{"formula": "SrHfO3", "sg": "Cmcm", "case": "Na replacing Sr (4-fold site), 12.5% Na", "xc": "r2SCAN", "unit-cell parameter a [angstrom]": 8.125, "length of lattice vector b [angstrom]": 8.197, "lattice constant c [angstrom]": 8.186, "mean distance between the dopant and its 4 nearest neighbours [angstrom]": 2.543, "relative change in volume per atom [%]": -0.366}
{"formula": "Fe7GaN2", "sg": "Fm-3m", "xc": "PBEsol", "unit-cell parameter a [angstrom]": 7.380}
{"formula": "cinnabar CdTe", "sg": "P3121", "case": "Cl replacing Te, 1 in 12", "xc": "PBEsol", "unit-cell parameter a [angstrom]": 4.482, "lattice constant c [angstrom]": 10.36, "mean distance between the dopant and its 4 nearest neighbours [angstrom]": 2.860, "relative change in volume per atom [%]": -0.218}
{"formula": "MgAuAg3", "sg": "C2/c", "case": "Li replacing Mg, 1 in 6", "xc": "r2SCAN", "unit-cell parameter a [angstrom]": 4.066, "length of lattice vector b [angstrom]": 21.07, "lattice constant c [angstrom]": 4.021, "mean distance between the dopant and its 12 nearest neighbours [angstrom]": 2.885, "relative change in volume per atom [%]": -0.584}
{"formula": "Mn2Co4Ga2C", "sg": "I4/mmm", "xc": "PBEsol", "unit-cell parameter a [angstrom]": 5.276, "lattice constant c [angstrom]": 6.930, "mass density [g/cm^3]": 8.558, "mean nearest-neighbour (NN) spacing [angstrom]": 2.030, "smallest interatomic separation [angstrom]": 1.872}
{"formula": "GaAlSb2", "sg": "I-42d", "case": "As replacing Sb, 1 in 16", "xc": "r2SCAN", "unit-cell parameter a [angstrom]": 6.133, "lattice constant c [angstrom]": 12.22, "mean distance between the dopant and its 4 nearest neighbours [angstrom]": 2.516, "relative change in volume per atom [%]": -1.474}
{"formula": "La2Ir4GaSi3", "sg": "P-4m2", "xc": "r2SCAN", "unit-cell parameter a [angstrom]": 4.206, "lattice constant c [angstrom]": 10.09}
{"formula": "Ca3Au4Sn", "sg": "R-3m", "case": "Pt substituting for Au (14-fold site), 1 in 16", "xc": "r2SCAN", "unit-cell parameter a [angstrom]": 5.002, "lattice constant c [angstrom]": 24.91, "mean distance between the dopant and its 14 nearest neighbours [angstrom]": 3.278, "relative change in volume per atom [%]": -0.415}